Computed values

Q: What does r2SCAN meta-GGA give for Hf3Nb2Ga3 [P6_3/mcm, #193]?
A: The percentage of the positive CTE contribution offset by negative-Grüneisen modes at 300 K (r2SCAN) is 0.00 %, the direction-averaged CLTE at 300 K (full QHA with r2SCAN) is 7.5 ppm/K and the thermal mismatch stress per kelvin on silicon (r2SCAN thermal expansion) is 1.39 MPa/K.

Q: What does r²SCAN0 give for Sr3Al3NbSi2O14 [P321]?
A: The magnetic moment is 0.00 μB per atom.

Q: What does HSE06 with independent particles give for Cu4CdZnSn2S8 [P-42m, #111]?
A: The ion-clamped IPA dielectric constant computed on HSE06 bands is 6.65 and the optical absorption coefficient at 248 nm (HSE06 bands) is 46.33 per μm.

Q: What does r²SCAN+rVV10 give for Cu3In3O8 [P2_1/c, #14]?
A: The magnetic moment is 0.00 μB per atom.

Task: estimate the Boltzmann equation in r²SCAN, with Mg's mass set to 65.4 result for MgZn2Te3 [Cc] (temperature: 300, mass of: Mg, mass: 65.4).
Answer: four-phonon scattering fraction for heat-carrying modes at 300 K from the Boltzmann transport equation with r2SCAN and an altered atomic mass for one element 17.0 %, mean free path Λ50 at which the normalized cumulative κ_lat reaches 0.5 (r²SCAN BTE, one element's mass modified, T = 300 K) 271.1 nm, a-axis lattice thermal conductivity κ_lat at 300 K with mass substitution on one element (r2SCAN, phonon BTE) 11.17 W/mK, b-axis lattice thermal conductivity at 300 K (BTE, r2SCAN) with the atomic mass of one element changed 10.38 W/mK and phonon thermal conductivity in the c direction at 300 K from the BTE with r2SCAN force constants and one element assigned a different mass 10.95 W/mK

Q: What does r2SCAN meta-GGA give for V2AlC MAX phase [P63/mmc]?
A: The middle principal plasma frequency normalised by the highest is 1, the flat-surface solar absorptance is 49 %, the daylight transmittance at a film thickness of 10 nm is 26 %, the plasmonic FOM (−Re ε/Im ε) at 633 nm is 0.00, the reflectivity R(λ = 633 nm) is 41 % and the variation of reflectance R with polarisation at 633 nm is 10 points.

Task: estimate the r2SCAN meta-GGA result for Ti4SiN2 [Cmcm, #63].
Answer: average volume per atom 12.1 Å^3/atom

Q: What does r²SCAN+rVV10 give for AlGeTe [R-3m, #166]?
A: The density is 4.47 g/cm^3, the decomposition energy (negative if stable) is -36 meV/atom and the E_coh is 3.77 eV atom⁻¹.